1. Al3InP4 (space group P-43m), Sr replacing Al, ordered phase of the alloy: HSE06 nearest-neighbour distance d_NN of Sr (neighbour: P), charge +1 2.84 Å, displacement of Sr from the lattice site in charge state +1 0.47 Å, nearest-neighbour distance d_NN of Sr (neighbour: P), charge 0 2.80 Å, displacement of Sr from the lattice site in charge state 0 0.38 Å, nearest-neighbour distance d_NN of Sr (neighbour: P), charge -1 2.79 Å, displacement of Sr from the lattice site in charge state -1 0.08 Å